DFT results

* C$_3$Ce$_2$Ta$_2$ (201) [Cmmm]: r2SCAN meta-GGA work function 2.57 eV
* B$_2$LaOs$_2$ (111) [Fddd]: r2SCAN meta-GGA work function 2.97 eV
* Al$_{10}$Cu$_2$La (001) [Fmmm]: r2SCAN meta-GGA work function 3.45 eV
* Mo3Sb [Pm-3n], (310) surface: DFT (PBEsol) work function 4.33 eV
* MgMo$_2$Si$_2$ (211) [P4/mbm]: r2SCAN meta-GGA work function 4.33 eV
* AlCoGa$_2$ (113) [Cmcm]: r2SCAN meta-GGA work function 4.39 eV
* LiPd$_4$ (101) [I4/m]: r2SCAN meta-GGA work function 4.15 eV
* B$_2$FeW$_2$ (011) [Immm]: r2SCAN meta-GGA work function 4.62 eV
* CoAl6 [Cmcm], (201) surface, no spin: r2SCAN meta-GGA work function 4.22 eV
* CSc$_2$Se (0001) [P6$_3$/mmc]: r2SCAN meta-GGA work function 5.47 eV
* Cu$_4$Ga$_5$In$_3$ (101) [P4/mbm]: DFT (PBEsol) work function 4.19 eV
* CaAl2As2 [P63/mmc], (10-10) surface: r²SCAN+rVV10 work function 3.77 eV
* ThGeTe [I4/mmm], (001) surface: r2SCAN meta-GGA work function 4.92 eV
* BaGe$_2$La$_2$ORu$_2$ (001) [P4/nmm]: r2SCAN meta-GGA work function 2.32 eV
* Al$_3$Y$_2$Zn (102) [Fmmm]: r2SCAN meta-GGA work function 3.84 eV
* Ni4GeP [Pnma], (114) surface, no spin: r2SCAN meta-GGA work function 4.90 eV
* As$_3$Ti$_3$V$_2$ (11-22) [P6$_3$/mcm]: r²SCAN+rVV10 work function 3.96 eV
* N$_3$Th$_2$Ti (110) [Immm]: r2SCAN meta-GGA work function 2.99 eV
* GaNiSn (210) [Cmce], NM calculation: r2SCAN meta-GGA work function 4.33 eV
* CoMgOsTa (110) [F-43m]: r2SCAN meta-GGA work function 4.51 eV
* NbWC2 [P63/mmc], (10-11) surface: r2SCAN meta-GGA work function 3.69 eV
* MnFe6Co [R-3m], (01-18) surface: r2SCAN meta-GGA work function 4.71 eV
* Hf$_2$TaW$_3$ (11-26) [R-3m]: r2SCAN meta-GGA work function 3.72 eV
* Rh3Bi4 [C2/m], (10-1) surface: r2SCAN meta-GGA work function 4.09 eV
* AlB$_4$Ir$_2$Ti$_3$ (10-14) [P6$_3$/mmc]: r2SCAN meta-GGA work function 4.27 eV
* Li4MgSi2 [R-3m], (10-17) surface: r²SCAN+rVV10 work function 3.18 eV
* Mo$_5$N$_6$ (10-13) [P6$_3$/mcm]: r2SCAN meta-GGA work function 4.06 eV
* LiScNbAl [F-43m], (110) surface: r2SCAN meta-GGA work function 3.84 eV
* CN$_4$Ti$_5$ (001) [I4/m]: r2SCAN meta-GGA work function 2.96 eV
* B$_5$CN$_4$ (011) [Pmma]: r2SCAN meta-GGA work function 5.16 eV
* Ag$_3$Zr (301) [I4/mmm]: r2SCAN meta-GGA work function 4.21 eV
* orthorhombic BMn$_2$ (011): r2SCAN meta-GGA work function 4.08 eV